Computed values

monoclinic HfZr2N3 (C2/m, no. 12) was studied in PET-MAD-S 1.6 (machine-learned potential), where its energy relative to the ordered P2/m structure equals -3.506 meV atom⁻¹.

monoclinic TaNbW2 (Pm, no. 6) was studied in PET-OMat-S (machine-learned potential), where its energy relative to the ordered P2/m structure equals -0.091 meV atom⁻¹.

WMo3 (P-1) was studied in WC (remark: doubtful: it includes the strain energy of another functional's geometry), where its energy relative to the ordered P2/m structure equals -1.105 meV atom⁻¹.

monoclinic Ta3NbC2 (Pm, no. 6) was studied in MACE-MPA-0 (machine-learned potential), where its energy relative to the ordered P2/m structure equals -1.959 meV atom⁻¹.

monoclinic Pt3LiPd (P2_1/m, no. 11) was studied in DFT (LDA) (remark: doubtful: it includes the strain energy of another functional's geometry), where its energy relative to the ordered P2/m structure equals 22.88 meV atom⁻¹.

Within DFT-PBEsol, orthorhombic Pb2SnSe3 (Cmcm, no. 63) (remark: doubtful: the k-mesh, or the interpolation on it, may be too coarse) is found to have an energy relative to the ordered P2/m structure of -1.018 meV atom⁻¹.

Within SevenNet-l3i5 (machine-learned potential), orthorhombic ScInAl2N4 (Imma, no. 74) (Imma order with 46% unlike pairs) is found to have an energy relative to the ordered P2/m structure of 2.710 meV atom⁻¹.

Within PBE+D4, monoclinic NaLi2F3 (P2_1/m, no. 11) (remark: doubtful: it includes the strain energy of another functional's geometry) is found to have an energy relative to the ordered P2/m structure of -19.63 meV atom⁻¹.

Within HSE03, monoclinic PbSnSSe (P2_1/m, no. 11) (remark: doubtful: it includes the strain energy of another functional's geometry) is found to have an energy relative to the ordered P2/m structure of -11.72 meV atom⁻¹.

Within DFT-PBE, tetragonal ScInN2 (P4/mmm, no. 123) (remark: doubtful: it includes the strain energy of another functional's geometry) is found to have an energy relative to the ordered P2/m structure of 26.13 meV atom⁻¹.

monoclinic Ge3SiO8 (C2/m, no. 12) was studied in rigid-ion Morse (force field), where its energy relative to the ordered P2/m structure equals 0.947 meV atom⁻¹.

SnGeTe2 (Pm) was studied in DFT-PBEsol (remark: doubtful), where its energy relative to the ordered P2/m structure equals -5.774 meV atom⁻¹.

monoclinic Hf2ZrC3 (P2_1/m, no. 11) was studied in DFT-PBE (remark: doubtful: it includes the strain energy of another functional's geometry), where its energy relative to the ordered P2/m structure equals -0.406 meV atom⁻¹.

monoclinic HfTa2C3 (C2/m, no. 12) was studied in PET-OMAD-S (machine-learned potential), where its energy relative to the ordered P2/m structure equals -9.926 meV atom⁻¹.

Within MACE-MPA-0 (machine-learned potential), monoclinic TaNbO5 (P2_1/m, no. 11) is found to have an energy relative to the ordered P2/m structure of 1.338 meV atom⁻¹.